Calculated properties

Fe4Pd4Ni5 in I4/m, no. 87 by EAM (force field) → elastic stiffness c44 79.55 GPa, ν (Hill average) 0.368, polycrystalline longitudinal sound velocity 4.655 km/s, transverse sound velocity vt of the polycrystalline aggregate 2.125 km/s, elastic-constant Debye temperature TD 307.0 K
Pd2CoCuIn8 in I4/mmm, no. 139 by DFT-PBEsol → ΔEf -0.2 eV atom⁻¹
RbCrVCl6 in P312, no. 149 by MACE-MPA-0 (machine-learned potential) → frequency of the lowest Γ-point optical mode (negative values denote imaginary frequencies) 51.72 cm-1
Zr2Co3Al in P63/mmc, no. 194, Pt dopant on a Co site, 5.56% Pt substitution by DFT-PBEsol (remark: doubtful: the average over energy may be far from the value at the Fermi level itself, and can even change the other way) → D(E) averaged from about 0.4 eV below to about 0.4 eV above EF 0.962 states/eV per atom
NbS2H, Te dopant on a S site in a sheet, 1 of 18 replaced by DFT-PBEsol → energy of substitution 0.9 eV
Y2PdGe in P21/m by PET-MAD-S 1.6 (machine-learned potential) → frequency of the lowest Γ-point optical mode (negative values denote imaginary frequencies) 79.79 cm-1
Li2MnTeO6 in C2, no. 5 by DFT (r2SCAN) → ΔEf -1.8 eV atom⁻¹
Y3IrAu2In3 in P-62m, no. 189, (10-10)-oriented surface, d_slab = 6.6 Å by DFT (r2SCAN) → D(E) averaged from about 0.2 eV below to about 0.2 eV above EF 0.857 states/eV per atom